DFT results

rev-vdW-DF2 predicts that the reaction Cu(hfac)(cod)* → Cu(CF3C(O)CC(CF3)O)(cod)* + H* on Al-terminated θ-CuAl2(001) precovered with 21.9 Cu per nm² (1.83 nm² cell, cod: 1,5-cyclooctadiene, hfac: hexafluoroacetylacetonate) (remark: this method missed its lab check on clean surfaces' barriers; the barrier may be far too high, as the path may not begin at the reactant's lowest pose; counts from the reactant's rearranged layer; the top may be too high, as its layer is in a higher form than the reactant's; the layer is metastable; the clean surface was searched harder than the layer; it binds differently on the clean surface) has an energy of the transition state less that on the clean surface, both relative to the gas of 0.44 eV.
optB88-vdW//rev-vdW-DF2 gives the reaction Rh(C2H4)2(acac)* → Rh(CH3C(O)CHC(CH2)O)(C2H4)2* + H* on Rh(211) precovered with 11.2 B per nm² (1.78 nm² cell, acac: acetylacetonate) (remark: the same calculation in rev-vdW-DF2 missed its lab check on clean surfaces' barriers; it binds differently on the clean surface) an energy of the transition state less that on the clean surface, both relative to the gas of 0.32 eV.
optB88-vdW//rev-vdW-DF2 predicts that adsorbed HCHO → adsorbed CH2 + adsorbed O on Ru(0001) bearing 3.1 Me-amd ligands per nm² (1.59 nm² cell, Me-amd: N,N'-dimethylacetamidinate) (remark: the same calculation in rev-vdW-DF2 missed its lab check on clean surfaces' barriers; the clean surface's cell may differ in width) has an energy of the transition state less that on the clean surface, both relative to the gas of 0.24 eV.
RPBE//rev-vdW-DF2 predicts that the reaction chd* → cyclo[CH2CHCHCHCHCH]* + H* on Ir(111) precovered with 3.1 acac per nm² (1.61 nm² cell, acac: acetylacetonate, chd: 1,3-cyclohexadiene) (remark: the layer has a lower arrangement that the search missed; the layer rearranges into a higher form than its reference, and a lower one may exist; the search may have missed a lower arrangement of the layer; it binds differently on the clean surface; the clean surface's cell may differ in width) has an energy of the transition state less that on the clean surface, both relative to the gas of 3.37 eV.